underdense amorphous InGaZnO4 of density 5.24 g/cm³, O atom (neighbours Zn at 2.00 Å (which has 4 O), In at 2.04 Å (4 O), In at 2.08 Å (5 O)), non-defective cell, melt-quench realization 8, spectrum broadened by 1 eV, photon energies calibrated using the experimental ZnO peak by r²SCAN with half a core hole (remark: such values missed their lab check; a learned potential made the glass) → onset of the O K-edge absorption (where the cross-section reaches 0.25 Mb) 530.90 eV, centroid of the O K-edge absorption (over 528 to 548 eV) 538.45 eV, peak energy of the O K-edge absorption (1st of 4 peaks) 532.6 eV, peak energy of the O K-edge absorption (2nd of 4 peaks) 534.6 eV, peak energy of the O K-edge absorption (3rd of 4 peaks) 539.7 eV, peak energy of the O K-edge absorption (4th of 4 peaks) 541.9 eV
amorphous ternary oxide containing gallium and zinc in a mole ratio of 2 to 1, O atom (neighbours Ga at 1.79 Å (which has 4 O), Ga at 1.88 Å (4 O), Zn at 1.94 Å (4 O)), non-defective cell, melt-quench realization 8, spectrum broadened by 1 eV, photon energies calibrated using the experimental ZnO peak by r²SCAN with a full core hole (remark: such values missed their lab check; a learned potential made the glass) → onset of the O K-edge absorption (where the cross-section reaches 0.25 Mb) 532.64 eV, centroid of the O K-edge absorption (over 528 to 548 eV) 538.66 eV, peak energy of the O K-edge absorption (1st of 2 peaks) 536.0 eV, peak energy of the O K-edge absorption (2nd of 2 peaks) 544.0 eV
amorphous ternary oxide containing indium and gallium in a mole ratio of 1 to 5, O atom (neighbours Ga at 1.86 Å (which has 4 O), Ga at 1.89 Å (4 O), Ga at 1.95 Å (5 O)), non-defective cell, melt-quench realization 7, spectrum broadened by 1 eV, photon energies calibrated using the experimental ZnO peak by r²SCAN with a full core hole (remark: such values missed their lab check; a learned potential made the glass) → onset of the O K-edge absorption (where the cross-section reaches 0.25 Mb) 532.95 eV, centroid of the O K-edge absorption (over 528 to 548 eV) 538.72 eV, peak energy of the O K-edge absorption (1st of 3 peaks) 534.4 eV, peak energy of the O K-edge absorption (2nd of 3 peaks) 536.1 eV, peak energy of the O K-edge absorption (3rd of 3 peaks) 545.0 eV